{"compound": "ordered Hf0.6Zr0.4S0.4Se1.6", "space_group": "No. 8", "system": "2D sheet, 1L", "method": "HSE06+D3(BJ)", "theoretical minimum direct energy gap [eV]": 1.396, "hole effective mass mh* harmonically averaged over directions [mₑ]": 0.207}
{"compound": "Hf3Te2", "space_group": "I4/mmm", "system": "Rh substituting for Hf (10-fold site), 1 in 15", "method": "BEEF-vdW", "ΔE_sub [eV]": 0.1}
{"compound": "MoW5S3Te9", "space_group": "No. 143", "system": "near pair", "method": "r2SCAN+rVV10", "energy change ΔE on forming the pair from isolated defects [eV]": 0.008}
{"compound": "CaPd4Au8", "space_group": "No. 12", "system": "neutral interstitial gold (Au_{i}), relative to the pure elements, supercell of 26 atoms", "method": "mBEEF", "remark": "doubtful: it includes the strain energy of another functional's geometry", "E_form [eV]": 1.1}
{"compound": "PtFeO2(11-20) slab", "space_group": "No. 166", "system": "8.3 Å thin film", "method": "TM", "vacuum work function [eV]": 4.6}
{"compound": "Ir4Co(110) slab", "space_group": "No. 87", "system": "8.4 Å thin film", "method": "r2SCAN meta-GGA", "remark": "doubtful", "vacuum work function [eV]": 5.2}
{"compound": "MgVN2(10-10) slab", "space_group": "No. 166", "system": "5.0 Å thin film", "method": "mBEEF", "DOS within ~0.2 eV of EF [states/eV per atom]": 0.169, "spin polarization near EF [%]": 29.28, "maximum site-projected spin moment [μB]": 1.388}
{"compound": "tantalum triselenide", "space_group": "No. 11", "system": "2D sheet, 2-layer stack", "method": "DFT-LDA", "vacuum work function [eV]": 5.2}
{"compound": "Ga2AlP2As", "space_group": "No. 156", "system": "neutral phosphorus antisite on the arsenic site (PAs) (next to 1 Al and 3 Ga), supercell of 36 atoms", "method": "rSCAN", "theoretical largest eigenvalue gap in the neighborhood of the Fermi level [eV]": 1.770, "theoretical highest occupied to lowest unoccupied eigenvalue gap [eV]": 1.770}
{"compound": "Y2Pt6Si(0001) slab", "space_group": "No. 166", "system": "17.3 Å thin film", "method": "r2SCAN+SOC", "theoretical energy band gap [eV]": 0.0}
{"compound": "ordered ZnAs1.25P0.75", "space_group": "No. 1", "method": "HSE06 hybrid DFT", "remark": "doubtful: it includes the strain energy of another functional's geometry", "formation energy from the elements [eV per atom]": -0.2}
{"compound": "TiMnRuAl", "space_group": "F-43m", "system": "Zn substituting for Mn, 1 in 8", "method": "DFT (PBEsol)", "ΔE_sub [eV]": -0.2}